First-principles data

rearranged form of amorphous SiO2 with F, one impact of a neutral 35 eV Ar atom, incident along the normal, aimed at a point 0.1 Å from the highest Si atom, on a line that passes 0.89 Å from F 0.8 Å above the top and 0.10 Å from Si 0.4 Å below the top, slab at 0 K, depths below the host's highest atom, negative above it by r2SCAN molecular dynamics (remark: one trajectory, not a mean; a learned potential made the glass) -> kinetic energy of the slab (at 34.9 fs) 18.02 eV, kinetic energy of the slab (at 51.2 fs) 17.50 eV, kinetic energy of the slab (at 65.7 fs) 16.45 eV, kinetic energy of the slab (at 80.3 fs) 14.77 eV, kinetic energy of the slab (at 122.1 fs) 9.59 eV, kinetic energy of the slab (at 204 fs) 9.93 eV
reconstructed, unterminated β-Si3N4(0001) slab, one impact of a neutral 25 eV Ar atom, normal incidence, aimed 0.1 Å from the highest atom (N), path passing 0.10 Å from N at the top and 1.47 Å from Si 0.6 Å below the top, slab at 0 K, depth below the host's highest atom (negative above) by r2SCAN molecular dynamics (remark: one trajectory, not a mean) -> kinetic energy of the slab (at 359.7 fs) 2.78 eV, kinetic energy of the slab (at 526.2 fs) 3.37 eV
clean Cu(111) surface, one impact of a neutral 25 eV Ar atom, impact along the surface normal, target point offset 0.1 Å from the highest Cu, initial lateral distances 0.10 Å to top Cu and 1.36 Å to subsurface Cu (2.1 Å deep), substrate temperature 0 K, depths referenced to the highest host atom, positive inward by r2SCAN molecular dynamics (remark: one trajectory, not a mean) -> kinetic energy of the slab (at 513.7 fs) 3.49 eV
Si(100)-(2×1):Cl with one Cl per dimer Si atom, one impact of a neutral 50 eV Kr atom, incident along the surface normal, on a trajectory passing 1.91 Å from the Si atom 1.2 Å below the top and 0.14 Å from the Si atom 2.5 Å below the top, substrate at 0 K, depth measured down from the topmost host atom, negative above it by r2SCAN molecular dynamics (remark: one trajectory, not a mean) -> kinetic energy of the slab (at 1.2 fs) 0.00 eV, kinetic energy of the slab (at 7.3 fs) 0.00 eV, kinetic energy of the slab (at 13.3 fs) 0.00 eV, kinetic energy of the slab (at 19.4 fs) 0.04 eV, kinetic energy of the slab (at 25.6 fs) 0.18 eV, kinetic energy of the slab (at 31.8 fs) 0.47 eV
fluorinated monoclinic HfO2(-111), with 18.3 F per nm², after adding 6.1 HF per nm², one impact of a neutral 50 eV Ar atom, along the surface normal, aiming point 0.1 Å from the uppermost Hf atom, trajectory missing F 1.6 Å above the top by 1.11 Å and F 1.2 Å above the top by 1.72 Å, 0 K slab, depth d > 0 below the host's highest atom, d < 0 above it by r2SCAN molecular dynamics (remark: the total energy wasn't well conserved; one trajectory, not a mean) -> kinetic energy of the slab (at 346.5 fs) 10.53 eV
clean W(110) surface, one impact of a neutral 25 eV Ne atom, normal impact, in-plane distance from the aim point 0.87 Å for outermost-layer W and 0.84 Å for W at depth 2.1 Å, sample at 0 K, depths referenced to the topmost host atom, negative outward by r2SCAN molecular dynamics (remark: one trajectory, not a mean) -> kinetic energy of the slab (at 25.1 fs) 4.16 eV, kinetic energy of the slab (at 30.9 fs) 4.91 eV, kinetic energy of the slab (at 41.6 fs) 4.51 eV, kinetic energy of the slab (at 51.4 fs) 3.07 eV, kinetic energy of the slab (at 56.3 fs) 2.54 eV, kinetic energy of the slab (at 65.9 fs) 2.29 eV
clean Ru(0001) surface, one impact of a neutral 25 eV F atom, normal impact, in-plane distance from the aim point 0.77 Å for outermost-layer Ru and 1.30 Å for Ru at depth 2.0 Å, sample at 0 K, depths referenced to the topmost host atom, negative outward by r2SCAN molecular dynamics (remark: one trajectory, not a mean) -> kinetic energy of the slab (at 0.5 fs) 0.00 eV, kinetic energy of the slab (at 4.3 fs) 0.00 eV, kinetic energy of the slab (at 8 fs) 0.00 eV, kinetic energy of the slab (at 12.9 fs) 1.71 eV, kinetic energy of the slab (at 18.4 fs) 7.72 eV, kinetic energy of the slab (at 23.4 fs) 7.96 eV